With DFT (r2SCAN), we obtain for GaLa3Si (space group P21/m) a resistivity times mean free path along worst axis of 78.9 ×10⁻¹⁶ Ω m².